DFT results

## monoclinic hafnia, Sr_Hf, spin state with total moment 2 μB for defect charge +2 and 1 μB for defect charge +1, metastable form of the defect at charge +1
HISS results
remark: such values missed their lab check
relaxation energy in charge state +2, from the equilibrium geometry of charge state +1: 1.37 eV
dimensionless Huang–Rhys coupling constant S for the defect relaxing in charge state +2 from its charge +1 geometry: 38
effective mode energy in charge state +2, one-dimensional +2/+1 configuration coordinate: 31 meV
relaxation energy in charge state +1, from the equilibrium geometry of charge state +2: 1.50 eV
dimensionless Huang–Rhys coupling constant S for the defect relaxing in charge state +1 from its charge +2 geometry: 40
effective mode energy in charge state +1, one-dimensional +2/+1 configuration coordinate: 33 meV